scandium aluminum nitride ScAlN2 (Pmc21) | PET-OMAD-S (machine-learned potential) | polycrystalline shear modulus in the Voigt-Reuss-Hill approximation: 57.87 GPa | aggregate Young's modulus Y (VRH): 152.3 GPa | Poisson's ratio νH in the Hill approximation: 0.316 | polycrystalline longitudinal sound velocity: 7.734 km s⁻¹ | aggregate shear-wave velocity VS: 4.016 km s⁻¹ | ΘD (elastic): 591.8 K
ZrSi3S8 (P-3m1) | r2SCAN+D3(BJ) | polycrystalline shear modulus in the Voigt-Reuss-Hill approximation: 26.80 GPa | aggregate Young's modulus Y (VRH): 66.34 GPa | elastic stiffness constant C11: 167.0 GPa | elastic stiffness constant C12: 48.39 GPa | elastic stiffness constant C13: 7.61 GPa | elastic stiffness constant C33: 35.07 GPa
intermetallic CuAg4Al4 (I4/mmm) | PET-OMat-S (machine-learned potential) | polycrystalline shear modulus in the Voigt-Reuss-Hill approximation: 23.98 GPa | aggregate Young's modulus Y (VRH): 66.06 GPa | elastic stiffness constant C11: 116.4 GPa | elastic stiffness constant C12: 80.13 GPa | elastic stiffness constant C13: 74.57 GPa | elastic stiffness constant C33: 117.6 GPa
intermetallic Cu6Zn (R-3) | SevenNet-0 (machine-learned potential) | polycrystalline shear modulus in the Voigt-Reuss-Hill approximation: 32.19 GPa | aggregate Young's modulus Y (VRH): 89.39 GPa | elastic stiffness constant C11: 186.0 GPa | elastic stiffness constant C12: 112.8 GPa | elastic stiffness constant C13: 103.8 GPa | elastic stiffness constant C33: 191.5 GPa
barium scandium copper selenide BaScCuSe3 (Cmcm) | GGA-PBEsol | polycrystalline shear modulus in the Voigt-Reuss-Hill approximation: 32.56 GPa | aggregate Young's modulus Y (VRH): 81.92 GPa | Poisson's ratio νH in the Hill approximation: 0.258
Cs2MgI4 (I4/mmm) | MACE-MPA-0 (machine-learned potential) | polycrystalline shear modulus in the Voigt-Reuss-Hill approximation: 6.99 GPa | aggregate Young's modulus Y (VRH): 17.98 GPa | elastic stiffness constant C11: 25.70 GPa | elastic stiffness constant C12: 7.08 GPa | elastic stiffness constant C13: 8.62 GPa | elastic stiffness constant C33: 26.58 GPa
Cs2SnCl4Br2 (I4/mmm) | PET-MAD-S 1.6 (machine-learned potential) | polycrystalline shear modulus in the Voigt-Reuss-Hill approximation: 6.17 GPa | aggregate Young's modulus Y (VRH): 15.70 GPa | elastic stiffness constant C11: 20.69 GPa | elastic stiffness constant C12: 5.26 GPa | elastic stiffness constant C13: 9.05 GPa | elastic stiffness constant C33: 15.82 GPa
CdZn3Se2Te2 (R3m) | Stillinger-Weber (force field) | polycrystalline shear modulus in the Voigt-Reuss-Hill approximation: 26.15 GPa | aggregate Young's modulus Y (VRH): 68.58 GPa | elastic stiffness constant C11: 104.0 GPa | elastic stiffness constant C12: 45.87 GPa | elastic stiffness constant C13: 38.37 GPa | elastic stiffness constant C33: 93.75 GPa
LaNi2PN (Cmcm) | MACE-MPA-0 (machine-learned potential) | polycrystalline shear modulus in the Voigt-Reuss-Hill approximation: 61.80 GPa | aggregate Young's modulus Y (VRH): 159.9 GPa | highest zone-center phonon frequency of the computed cell: 404.3 cm^-1 | Poisson's ratio νH in the Hill approximation: 0.293 | polycrystalline longitudinal sound velocity: 5.361 km s⁻¹ | aggregate shear-wave velocity VS: 2.899 km s⁻¹
MgZnGaPN4 (Pc) | PET-OMAD-S+D3(BJ) (machine-learned potential) | polycrystalline shear modulus in the Voigt-Reuss-Hill approximation: 90.44 GPa | aggregate Young's modulus Y (VRH): 232.5 GPa | highest zone-center phonon frequency of the computed cell: 926.4 cm^-1 | ΔE_mix vs. Pmn21 Mg2GaPN4 and Pmn21 Zn2GaPN4: -6.682 meV atom⁻¹ | Poisson's ratio νH in the Hill approximation: 0.285 | polycrystalline longitudinal sound velocity: 7.895 km s⁻¹
Al2Se2Te (I41md) | PET-OMAD-S+D3(BJ) (machine-learned potential) | polycrystalline shear modulus in the Voigt-Reuss-Hill approximation: 18.67 GPa | aggregate Young's modulus Y (VRH): 45.36 GPa | elastic stiffness constant C11: 61.21 GPa | elastic stiffness constant C12: 6.81 GPa | elastic stiffness constant C13: 16.79 GPa | elastic stiffness constant C33: 37.62 GPa
lead cadmium selenide Pb2CdSe3 (P-3m1) | PET-OMat-S (machine-learned potential) | polycrystalline shear modulus in the Voigt-Reuss-Hill approximation: 18.21 GPa | aggregate Young's modulus Y (VRH): 48.68 GPa | elastic stiffness constant C11: 70.16 GPa | elastic stiffness constant C12: 38.80 GPa | elastic stiffness constant C13: 39.12 GPa | elastic stiffness constant C33: 72.99 GPa